Calculated properties

Calculations on ZrAg2 (I4/mmm) with DFT (PBEsol) yield an enthalpy of formation of -0.10 eV atom⁻¹.